Calculations on a nanosheet of ZrSnS₂Se₂ (+1% uniaxial strain along the shortest lattice vector) with optB88-vdW (remark: doubtful: this method may have relaxed the cell to another structure than the given one) yield an elastic strain energy of 0.335 meV atom⁻¹.